Calculated properties

A surface Hf atom (bonded to 3 O and 4 F, and to C of the adsorbate; 2.2 Å below the adsorbate-free surface's top heavy atom) beside intact adsorbed AlMe3 on fluorinated monoclinic HfO$_{2}$($\bar{1}$11) surface (18.3 F/nm²) (θ = 0.76 nm⁻²) was studied in PBEsol ΔSCF on r2SCAN+rVV10 geometries (remark: its lab check passed, but had no case like this; the surface is metastable, as it has a lower form; partly dissociated, with a bond stretched by over 18%; its calibration, in a metal, may not carry over; at best metastable, as a reacted form is lower; a bond of the surface opens; less sure, as electrons probably drifted into a level that the hole pulls down; less sure for a transition metal in a compound), where its core-level Hf 4f7/2 binding energy (from the vacuum level of the adsorbate-free surface, calibrated to one measured line) equals 23.86 eV.